Relaxed structures from a DFT study of these cases:
- a regular Si-Si bond with added 2 Cl near the interface of SiO2 on Si(001) (model 2)
- a regular Si-Si bond near the interface of SiO2 on Si(001) (model 2)

They can include metastable forms and reference structures, such as a clean host or a free molecule. Learned potentials proposed many of the starting structures, and made any amorphous part.

A periodic cell (Cl2H6O84Si167), relaxed in r2SCAN:
259
Lattice="12.1738 0 0 0 12.1738 0 0.0833 -0.0539 29.9199" pbc="T T T"
H 12.143 8.181 0.059
Si 9.082 6.95 0.189
Si 7.034 10.747 0.532
O 7.863 7.93 0.649
Si 4.11 5.238 0.66
Si 0.931 0.408 0.832
O 8.619 5.572 0.908
O 3.85 6.788 1.049
H 3.522 1.225 1.109
Si 10.068 3.007 1.099
Si 11.172 7.754 1.083
O 2.039 11.417 1.145
Si 4.906 1.755 1.214
Si 0.031 4.093 1.225
Si 10.908 11.643 1.262
Si 7.32 8.837 1.923
O 2.977 9.091 1.882
Si 6.144 0.048 2.205
Si 8.733 4.593 2.217
Si 1.13 2.33 2.308
Si 4.731 3.751 2.366
Si 3.535 7.641 2.405
Si 9.916 1.147 2.485
Si 12.053 6.066 2.46
Si 10.992 9.65 2.459
Si 2.508 10.556 2.453
Si 6.735 4.268 3.519
Si 5.587 7.994 3.488
Si 7.921 0.656 3.63
Si 9.029 9.181 3.611
Si 4.35 11.489 3.607
Si 2.955 2.997 3.68
Si 1.793 6.668 3.699
Si 10.268 5.455 3.812
Si 0.63 10.215 3.826
Si 11.64 1.806 3.879
Si 6.123 6.119 4.878
Si 3.671 1.152 4.971
Si 7.299 2.474 4.98
Si 2.383 4.83 5.045
Si 9.632 7.343 5.034
Si 4.935 9.704 5.004
Si 8.485 10.986 5.006
Si 0.04 12.098 5.128
Si 10.96 3.65 5.152
Si 1.216 8.419 5.161
Si 5.479 1.822 6.341
Si 4.286 5.474 6.291
Si 1.886 0.554 6.413
Si 9.1 3.024 6.418
Si 7.849 6.688 6.387
Si 11.493 7.876 6.423
Si 3.099 9.081 6.391
Si 6.7 10.349 6.393
Si 10.323 11.533 6.398
Si 0.606 4.262 6.477
Si 6.093 0.003 7.726
Si 4.872 3.657 7.698
Si 3.67 7.257 7.733
Si 7.268 8.511 7.746
Si 9.724 1.187 7.76
Si 1.237 2.391 7.763
Si 8.489 4.86 7.755
Si 12.13 6.077 7.81
Si 10.926 9.716 7.767
Si 2.476 10.905 7.759
Si 7.909 0.577 9.115
Si 11.57 1.773 9.115
Si 3.057 3.044 9.094
Si 6.676 4.233 9.113
Si 10.307 5.442 9.146
Si 1.821 6.703 9.11
Si 5.459 7.893 9.113
Si 9.094 9.096 9.1
Si 0.609 10.322 9.096
Si 4.288 11.557 9.098
Si 3.672 1.206 10.444
Si 7.27 2.388 10.474
Si 10.934 3.592 10.473
Si 2.42 4.867 10.455
Si 6.081 6.074 10.465
Si 9.707 7.297 10.472
Si 1.205 8.524 10.487
Si 4.86 9.731 10.46
Si 8.513 10.913 10.466
Si 12.19 12.123 10.492
Si 1.87 0.597 11.816
Si 9.108 2.946 11.824
Si 0.585 4.248 11.81
Si 4.256 5.461 11.809
Si 7.897 6.701 11.835
Si 11.521 7.914 11.834
Si 3.029 9.18 11.827
Si 6.678 10.347 11.818
Si 10.352 11.463 11.835
Si 5.458 1.775 11.862
Si 1.249 2.429 13.138
Si 8.473 4.818 13.117
Si 3.645 7.324 13.105
Si 9.692 1.08 13.172
Si 4.843 3.626 13.181
Si 12.089 6.075 13.154
Si 7.304 8.558 13.195
Si 6.028 12.101 13.244
Si 10.993 9.693 13.301
Si 2.475 10.992 13.255
Si 11.586 1.707 14.38
Si 1.786 6.729 14.385
Si 6.694 4.208 14.51
Si 10.296 5.312 14.524
Si 5.451 7.939 14.483
Si 7.868 0.464 14.574
Si 3.033 3.05 14.56
Si 0.675 10.397 14.642
Si 9.1 9.197 14.666
Si 4.269 11.504 14.733
Si 9.107 7.031 15.572
Si 7.402 2.384 15.818
Si 10.968 3.436 15.766
Si 2.416 4.994 15.767
Si 6.144 6.12 15.767
Si 1.385 8.504 15.868
Si 12.158 0.085 15.958
Si 3.668 1.264 15.982
Si 4.859 9.564 16.104
Si 8.464 10.945 16.172
O 7.713 6.618 16.305
Cl 11.72 8.228 16.803
Si 0.502 4.364 17.025
Si 4.121 6.018 17.08
Si 10.137 0.143 17.237
Si 5.591 1.996 17.197
Si 9.342 2.459 17.177
Si 1.791 0.78 17.318
Si 3.259 8.257 17.369
Si 6.707 9.961 17.544
O 11.506 5.385 17.593
O 5.42 3.405 17.999
H 2.149 11.769 18.143
O 6.096 0.906 18.287
Si 1.492 2.841 18.487
O 9.097 3.198 18.636
Si 4.255 4.327 18.675
O 3.012 3.304 18.882
O 3.05 8.647 18.951
O 10.343 9.845 18.95
Si 6.005 11.639 19.002
O 10.562 7.162 19.132
Si 11.22 5.623 19.243
Cl 1.471 5.936 19.299
Si 10.611 11.403 19.34
O 6.241 7.043 19.502
Si 6.965 8.521 19.522
O 4.507 11.486 19.592
O 0.592 2.722 19.823
Si 10.087 8.511 19.845
O 12.124 11.659 19.896
O 4.792 4.871 20.099
O 8.485 8.421 20.096
O 7.041 11.584 20.247
Si 8.952 3.057 20.253
O 7.991 1.79 20.546
H 6.17 9.269 20.517
Si 2.985 8.384 20.567
O 9.63 11.854 20.552
Si 5.336 6.29 20.651
O 2.351 0.016 20.841
O 10.356 2.662 20.936
Si 8.185 0.256 21.008
O 8.264 4.343 20.971
O 4.063 7.239 21.015
Si 3.714 11.321 20.99
O 1.478 8.193 21.122
Si 11.94 2.688 21.202
O 10.983 8.789 21.165
Si 0.784 12.085 21.233
O 3.453 9.762 21.266
O 0.21 1.278 21.874
O 6.308 5.893 21.898
O 11.79 6.492 21.886
Si 0.061 8.041 21.877
O 0.105 3.883 22.218
O 4.611 11.841 22.225
Si 7.355 4.703 22.278
O 0.704 10.947 22.358
H 8.051 0.105 22.458
O 6.595 3.347 22.757
Si 12.042 5.299 22.931
O 0.122 8.669 23.377
O 8.264 5.183 23.541
O 1.195 5.735 23.722
Si 12.237 10.264 23.657
Si 4.611 0.042 23.79
O 10.728 10.828 23.82
O 4.938 1.611 23.868
O 10.835 5.288 23.994
Si 6.136 2.638 24.137
O 3.156 11.908 24.427
Si 9.442 4.783 24.587
O 5.724 11.41 24.626
O 9.566 3.172 24.74
O 8.223 10.663 24.797
O 7.351 1.83 24.856
O 3.266 5.168 25.038
O 5.604 6.383 24.954
O 6.34 8.896 24.953
O 0.951 10.59 24.977
O 5.581 3.783 25.122
Si 9.74 11.12 25.061
Si 1.681 5.367 25.197
O 9.686 0.552 25.306
Si 6.739 10.408 25.353
Si 8.849 1.927 25.471
Si 4.778 5.11 25.515
Si 2.414 11.01 25.537
O 0.989 3.949 25.617
Si 6.06 7.621 25.885
O 3.316 9.715 25.899
O 9.204 5.471 26.041
O 1.312 6.59 26.203
O 10.327 10.176 26.236
O 2.931 2.45 26.596
O 7.392 7.255 26.724
O 0.472 1.532 26.822
Si 1.389 2.892 26.781
O 4.878 7.927 26.944
O 2.222 11.778 26.946
O 8.767 2.265 27.048
O 6.672 10.544 26.987
O 4.765 5.185 27.133
H 3.639 2.669 27.211
Si 8.3 6.033 27.258
Si 3.739 9.001 27.298
O 12.035 8.482 27.493
Si 1.111 7.413 27.585
Si 11.157 9.862 27.574
Si 0.932 0.223 27.692
O 7.337 4.826 27.776
O 2.44 8.283 27.937
O 12.052 11.184 27.866
O 5.465 2.928 28.084
O 1.124 3.676 28.155
Si 5.803 4.521 28.161
O 5.51 0.301 28.268
O 4.418 10.061 28.336
Si 5.833 10.873 28.36
O 9.297 0.153 28.489
Si 8.885 1.722 28.547
O 9.183 6.599 28.502
O 0.931 6.268 28.739
O 10.029 9.783 28.766
Si 5.877 1.679 29.045
O 1.266 0.758 29.189
O 7.47 1.805 29.322
Si 1.318 4.775 29.299
O 9.892 2.641 29.412
O 5.511 5.122 29.626
Si 9.405 11.092 29.575
O 2.895 4.699 29.735

A periodic cell (Cl2H6O84Si167, charge -1, net moment 1 μB), relaxed in r2SCAN:
259
Lattice="12.1738 0 0 0 12.1738 0 0.0833 -0.0539 29.9199" pbc="T T T"
H 12.132 8.177 0.054
Si 9.075 6.947 0.186
Si 7.029 10.745 0.532
O 7.855 7.927 0.643
Si 4.102 5.235 0.656
Si 0.923 0.407 0.832
O 8.611 5.569 0.901
O 3.839 6.785 1.043
H 3.512 1.226 1.1
Si 10.06 3.006 1.097
Si 11.165 7.752 1.081
O 2.031 11.414 1.14
Si 4.897 1.752 1.212
Si 0.023 4.092 1.224
Si 10.9 11.642 1.262
Si 7.313 8.833 1.922
O 2.969 9.089 1.874
Si 6.134 0.045 2.203
Si 8.726 4.593 2.215
Si 1.122 2.328 2.308
Si 4.723 3.749 2.363
Si 3.527 7.639 2.401
Si 2.5 10.553 2.45
Si 9.906 1.146 2.481
Si 12.045 6.064 2.459
Si 10.983 9.647 2.458
Si 6.728 4.266 3.517
Si 5.579 7.992 3.485
Si 7.912 0.655 3.629
Si 9.02 9.178 3.609
Si 4.34 11.486 3.606
Si 2.947 2.996 3.68
Si 1.786 6.666 3.697
Si 10.259 5.454 3.809
Si 0.623 10.213 3.824
Si 11.63 1.805 3.877
Si 6.116 6.118 4.877
Si 3.662 1.151 4.97
Si 7.291 2.473 4.979
Si 2.375 4.828 5.045
Si 9.624 7.34 5.034
Si 4.926 9.7 5.002
Si 8.476 10.984 5.005
Si 0.03 12.096 5.125
Si 10.951 3.649 5.151
Si 1.207 8.417 5.16
Si 5.47 1.821 6.342
Si 4.278 5.473 6.291
Si 1.876 0.552 6.411
Si 9.091 3.023 6.418
Si 7.841 6.686 6.388
Si 11.485 7.874 6.423
Si 3.09 9.078 6.391
Si 6.691 10.346 6.391
Si 10.314 11.531 6.397
Si 0.598 4.26 6.477
Si 6.086 0.001 7.725
Si 4.863 3.657 7.701
Si 3.662 7.255 7.735
Si 7.261 8.51 7.747
Si 9.717 1.185 7.759
Si 1.227 2.388 7.764
Si 8.481 4.859 7.757
Si 12.121 6.075 7.81
Si 10.915 9.714 7.766
Si 2.464 10.902 7.757
Si 7.902 0.572 9.114
Si 11.561 1.771 9.118
Si 3.045 3.047 9.096
Si 6.668 4.233 9.116
Si 10.299 5.442 9.149
Si 1.811 6.702 9.111
Si 5.453 7.89 9.114
Si 9.086 9.093 9.104
Si 0.598 10.318 9.095
Si 4.277 11.554 9.092
Si 3.665 1.205 10.438
Si 7.269 2.384 10.47
Si 10.924 3.59 10.477
Si 2.402 4.867 10.462
Si 6.08 6.075 10.471
Si 9.697 7.295 10.479
Si 1.189 8.521 10.489
Si 4.855 9.733 10.456
Si 8.505 10.912 10.47
Si 12.176 12.117 10.494
Si 1.862 0.598 11.808
Si 9.096 2.955 11.828
Si 0.565 4.26 11.825
Si 4.247 5.463 11.805
Si 7.892 6.699 11.849
Si 11.511 7.909 11.844
Si 3.02 9.178 11.817
Si 6.672 10.332 11.819
Si 10.345 11.451 11.846
Si 5.453 1.769 11.851
Si 1.237 2.429 13.131
Si 8.49 4.823 13.132
Si 3.63 7.326 13.101
Si 9.689 1.082 13.164
Si 4.842 3.621 13.166
Si 12.037 6.071 13.184
Si 7.319 8.565 13.205
Si 2.472 10.993 13.244
Si 6.03 12.097 13.234
Si 10.959 9.674 13.32
Si 11.574 1.724 14.383
Si 1.763 6.728 14.372
Si 3.032 3.044 14.541
Si 6.688 4.209 14.493
Si 5.449 7.931 14.464
Si 7.87 0.459 14.568
Si 10.222 5.407 14.589
Si 0.669 10.394 14.62
Si 9.099 9.096 14.706
Si 4.273 11.496 14.724
Si 10.95 3.481 15.737
Si 2.412 4.987 15.743
Si 7.406 2.385 15.803
Si 6.126 6.112 15.754
Si 12.159 0.085 15.941
Si 9.144 7.053 15.95
Si 1.42 8.521 15.851
Si 3.674 1.262 15.966
Si 4.883 9.556 16.097
Si 8.492 10.923 16.133
O 7.602 6.592 16.39
Cl 11.82 8.291 16.878
Si 0.514 4.337 16.998
Si 4.109 6.002 17.053
Si 10.139 0.141 17.218
Si 5.599 1.997 17.183
Si 9.355 2.465 17.156
Si 1.796 0.771 17.297
Si 3.281 8.252 17.347
Si 6.736 9.966 17.528
O 11.62 5.428 17.612
O 5.433 3.407 17.985
H 2.157 11.757 18.118
O 6.084 0.907 18.283
Si 1.508 2.829 18.47
O 9.104 3.195 18.622
Si 4.257 4.32 18.656
O 3.035 3.269 18.871
O 3.026 8.62 18.933
O 10.352 9.844 18.96
Si 6.012 11.634 18.985
O 10.695 7.172 19.199
Si 11.293 5.608 19.255
Si 10.614 11.407 19.324
Cl 1.522 5.848 19.454
O 6.231 7.045 19.485
Si 6.993 8.506 19.489
O 4.514 11.469 19.582
O 0.606 2.697 19.809
Si 10.12 8.505 19.85
O 12.125 11.665 19.895
O 4.795 4.867 20.083
O 8.515 8.355 20.052
Si 8.965 3.063 20.235
O 7.038 11.596 20.243
O 7.995 1.803 20.541
Si 2.969 8.366 20.547
H 6.234 9.261 20.51
O 9.632 11.864 20.537
Si 5.331 6.29 20.631
O 2.358 0.012 20.836
O 10.362 2.659 20.931
Si 8.189 0.266 20.991
O 8.276 4.348 20.962
O 4.058 7.234 21.01
Si 3.713 11.304 20.972
O 1.461 8.205 21.122
Si 11.949 2.692 21.182
O 10.964 8.822 21.202
O 3.444 9.747 21.242
Si 0.788 12.093 21.225
O 0.22 1.288 21.873
O 6.307 5.892 21.882
O 11.765 6.511 21.907
Si 12.222 8.056 21.883
O 0.111 3.89 22.202
O 4.605 11.811 22.222
Si 7.358 4.707 22.258
H 8.059 0.115 22.443
O 0.709 10.963 22.361
O 6.601 3.35 22.747
Si 12.037 5.3 22.921
O 0.132 8.681 23.389
O 8.263 5.185 23.53
O 1.19 5.734 23.718
Si 0.066 10.277 23.654
Si 4.61 0.036 23.776
O 4.94 1.606 23.84
O 10.729 10.838 23.82
O 10.839 5.269 23.996
Si 6.133 2.636 24.117
O 3.159 11.917 24.433
Si 9.436 4.781 24.577
O 5.722 11.412 24.625
O 9.552 3.171 24.743
O 7.339 1.826 24.85
O 8.221 10.656 24.792
O 3.263 5.171 25.03
O 5.605 6.378 24.95
O 6.332 8.895 24.951
O 0.947 10.609 24.98
O 5.569 3.775 25.106
Si 9.736 11.12 25.057
Si 1.677 5.366 25.189
O 9.673 0.551 25.312
Si 6.735 10.407 25.348
Si 8.835 1.925 25.469
Si 4.775 5.105 25.504
Si 2.413 11.017 25.536
O 0.992 3.947 25.614
Si 6.054 7.619 25.879
O 3.31 9.717 25.895
O 9.196 5.474 26.032
O 1.309 6.588 26.2
O 10.321 10.174 26.232
O 2.929 2.446 26.607
O 7.385 7.256 26.723
O 0.472 1.529 26.817
Si 1.387 2.891 26.781
O 4.868 7.922 26.935
O 8.749 2.262 27.047
O 6.67 10.542 26.983
O 2.224 11.778 26.951
O 4.761 5.177 27.123
H 3.64 2.683 27.211
Si 8.295 6.033 27.252
Si 3.734 9.001 27.292
O 12.03 8.481 27.488
Si 1.106 7.411 27.581
Si 11.152 9.861 27.57
Si 0.93 0.222 27.691
O 7.332 4.826 27.771
O 2.435 8.284 27.933
O 12.05 11.183 27.86
O 5.463 2.924 28.081
O 1.111 3.675 28.153
Si 5.798 4.518 28.156
O 5.507 0.298 28.264
O 4.417 10.056 28.33
Si 5.833 10.87 28.357
O 9.292 0.152 28.487
Si 8.876 1.72 28.546
O 9.178 6.598 28.497
O 0.926 6.267 28.735
O 10.025 9.783 28.761
Si 5.87 1.675 29.045
O 1.257 0.758 29.188
O 7.463 1.801 29.324
Si 1.309 4.773 29.298
O 9.884 2.643 29.406
O 5.502 5.123 29.618
Si 9.4 11.091 29.574
O 2.889 4.696 29.727

A periodic cell (Cl2H6O84Si167), relaxed in r2SCAN:
259
Lattice="12.1738 0 0 0 12.1738 0 0.0833 -0.0539 29.9199" pbc="T T T"
H 12.128 8.175 0.063
Si 9.075 6.937 0.186
Si 7.034 10.739 0.536
O 7.854 7.918 0.639
Si 4.103 5.22 0.659
Si 0.922 0.401 0.846
O 8.61 5.558 0.9
O 3.823 6.767 1.045
H 3.517 1.213 1.089
Si 10.064 2.997 1.101
Si 11.161 7.742 1.087
O 2.028 11.404 1.143
Si 4.9 1.742 1.213
Si 0.028 4.081 1.236
Si 10.899 11.634 1.268
Si 7.311 8.819 1.92
O 2.964 9.074 1.876
Si 6.133 0.034 2.208
Si 8.724 4.581 2.214
Si 1.122 2.317 2.322
Si 4.721 3.735 2.368
Si 3.52 7.623 2.403
Si 9.903 1.137 2.487
Si 12.042 6.054 2.467
Si 10.977 9.637 2.463
Si 2.496 10.539 2.451
Si 6.727 4.251 3.52
Si 5.574 7.974 3.484
Si 7.909 0.642 3.634
Si 9.015 9.164 3.612
Si 4.337 11.471 3.608
Si 2.948 2.981 3.688
Si 1.782 6.653 3.704
Si 10.255 5.44 3.814
Si 0.619 10.199 3.826
Si 11.626 1.792 3.885
Si 6.11 6.1 4.88
Si 3.66 1.133 4.976
Si 7.286 2.458 4.985
Si 9.617 7.325 5.038
Si 4.92 9.683 5.002
Si 8.47 10.968 5.009
Si 2.371 4.813 5.051
Si 0.026 12.08 5.13
Si 10.944 3.635 5.158
Si 1.2 8.403 5.164
Si 5.466 1.803 6.348
Si 4.273 5.453 6.298
Si 1.872 0.534 6.415
Si 9.086 3.006 6.425
Si 7.834 6.668 6.391
Si 11.479 7.856 6.426
Si 3.084 9.06 6.393
Si 6.684 10.328 6.394
Si 10.31 11.512 6.399
Si 0.594 4.242 6.482
Si 4.855 3.634 7.709
Si 3.654 7.237 7.738
Si 6.08 12.154 7.729
Si 9.712 1.165 7.763
Si 1.222 2.369 7.769
Si 8.473 4.841 7.763
Si 12.114 6.056 7.814
Si 7.251 8.49 7.75
Si 10.907 9.695 7.768
Si 2.457 10.882 7.761
Si 7.898 0.549 9.116
Si 11.558 1.748 9.122
Si 3.037 3.02 9.108
Si 6.659 4.213 9.122
Si 1.804 6.679 9.115
Si 5.442 7.873 9.119
Si 9.078 9.072 9.104
Si 0.591 10.296 9.098
Si 4.27 11.531 9.097
Si 10.293 5.421 9.153
Si 3.655 1.173 10.451
Si 7.269 2.362 10.471
Si 10.916 3.564 10.478
Si 2.391 4.844 10.47
Si 6.069 6.059 10.474
Si 9.687 7.274 10.478
Si 1.178 8.497 10.491
Si 4.852 9.716 10.465
Si 8.496 10.887 10.472
Si 12.165 12.089 10.5
Si 1.85 0.557 11.824
Si 5.453 1.744 11.85
Si 9.09 2.936 11.832
Si 0.553 4.234 11.831
Si 4.237 5.438 11.812
Si 7.88 6.681 11.847
Si 11.502 7.885 11.845
Si 3.01 9.155 11.818
Si 6.67 10.305 11.831
Si 10.336 11.417 11.85
Si 1.226 2.396 13.133
Si 8.496 4.813 13.127
Si 3.63 7.313 13.108
Si 9.67 1.048 13.157
Si 4.852 3.595 13.163
Si 11.972 6.029 13.184
Si 7.342 8.546 13.214
Si 6.032 12.079 13.239
Si 10.913 9.629 13.33
Si 2.461 10.947 13.274
Si 1.729 6.664 14.335
Si 11.558 1.677 14.372
Si 3.044 2.994 14.526
Si 6.695 4.195 14.485
Si 5.465 7.907 14.462
Si 7.865 0.44 14.588
Si 10.146 5.489 14.626
Si 0.621 10.358 14.64
Si 4.279 11.473 14.734
Si 9.114 8.974 14.75
Si 10.859 3.463 15.645
Si 2.431 4.949 15.707
Si 7.4 2.382 15.812
Si 6.148 6.093 15.751
Si 1.627 8.505 15.765
Si 12.152 0.07 15.97
Si 3.683 1.235 15.985
Si 4.968 9.556 16.096
Si 8.525 10.881 16.108
Si 9.17 7.051 16.282
O 7.548 6.572 16.478
Si 0.504 4.205 16.838
Si 4.126 5.968 17.026
Si 10.124 0.127 17.23
Si 5.607 1.969 17.198
Si 9.348 2.466 17.169
Si 1.806 0.74 17.318
Si 3.414 8.255 17.34
Cl 12.118 8.402 17.27
O 11.642 5.398 17.467
Si 6.794 9.957 17.547
O 5.379 3.335 18.065
H 2.156 11.737 18.157
O 6.154 0.883 18.274
Si 1.462 2.813 18.442
Si 11.836 6.628 18.422
O 9.135 3.231 18.634
Si 4.237 4.317 18.662
O 2.921 3.394 18.909
O 3.022 8.626 18.908
O 10.316 9.821 19.032
Si 6.049 11.623 18.997
Si 10.607 11.407 19.338
Cl 1.383 6.054 19.35
O 10.691 7.141 19.379
O 6.176 7.052 19.498
Si 6.964 8.498 19.501
O 4.539 11.513 19.588
O 0.484 2.846 19.738
O 12.135 11.624 19.885
Si 10.05 8.532 19.968
O 4.717 4.895 20.096
O 8.472 8.296 20.127
Si 8.915 3.095 20.237
O 7.069 11.585 20.264
Si 2.965 8.438 20.537
H 6.214 9.265 20.52
O 8.014 1.801 20.555
Si 5.28 6.305 20.649
O 9.662 11.891 20.57
O 2.355 0.049 20.822
O 8.191 4.381 20.92
Si 8.204 0.267 21.02
O 10.342 2.864 20.956
O 3.988 7.249 21.002
Si 3.727 11.363 20.973
O 1.427 8.281 21.061
Si 11.929 2.747 21.167
O 3.449 9.801 21.231
Si 0.786 12.101 21.208
O 10.921 8.821 21.294
O 0.187 1.317 21.784
O 6.248 5.903 21.898
O 11.836 6.516 21.888
Si 0.061 8.077 21.915
O 0.175 3.932 22.17
O 4.603 11.862 22.227
Si 7.316 4.723 22.259
O 0.712 11.008 22.376
H 8.072 0.127 22.471
O 6.585 3.355 22.747
Si 12.061 5.318 22.935
O 0.193 8.707 23.402
O 8.256 5.196 23.503
Si 0.085 10.307 23.675
Si 4.618 0.054 23.796
O 1.192 5.758 23.752
O 10.736 10.832 23.822
O 4.936 1.625 23.871
O 10.822 5.274 23.951
Si 6.138 2.647 24.135
O 3.17 11.922 24.445
Si 9.424 4.79 24.561
O 5.741 11.418 24.612
O 9.548 3.18 24.724
O 7.35 1.83 24.845
O 8.232 10.657 24.8
O 6.335 8.902 24.949
O 3.271 5.159 25.03
O 5.599 6.391 24.955
O 0.957 10.642 24.997
O 5.599 3.796 25.12
Si 9.746 11.123 25.067
Si 1.69 5.364 25.219
O 9.687 0.558 25.295
Si 6.743 10.411 25.353
Si 8.846 1.93 25.467
Si 4.782 5.114 25.519
O 0.991 3.942 25.611
Si 2.427 11.033 25.562
Si 6.057 7.629 25.885
O 3.31 9.723 25.91
O 9.19 5.485 26.011
O 1.33 6.579 26.232
O 10.344 10.181 26.236
O 2.931 2.474 26.619
O 7.391 7.264 26.72
O 0.475 1.528 26.826
Si 1.382 2.895 26.793
O 4.874 7.932 26.943
O 8.773 2.265 27.043
O 6.671 10.545 26.983
O 2.241 11.797 26.972
O 4.761 5.187 27.134
Si 8.296 6.035 27.248
H 3.629 2.669 27.253
Si 3.74 9.007 27.309
O 12.04 8.478 27.495
Si 1.118 7.412 27.61
Si 11.164 9.86 27.581
Si 0.936 0.227 27.709
O 7.332 4.827 27.759
O 12.067 11.178 27.87
O 2.443 8.29 27.952
O 5.464 2.927 28.083
O 1.085 3.691 28.151
Si 5.801 4.52 28.163
O 5.518 0.303 28.261
O 4.424 10.065 28.341
Si 5.841 10.875 28.365
O 9.293 0.147 28.483
Si 8.887 1.718 28.545
O 9.182 6.589 28.493
O 0.94 6.271 28.764
O 10.03 9.782 28.762
Si 5.878 1.679 29.046
O 1.255 0.768 29.204
O 7.471 1.811 29.316
Si 1.313 4.768 29.312
O 9.898 2.633 29.409
O 5.509 5.119 29.628
Si 9.402 11.088 29.576
O 2.898 4.67 29.719
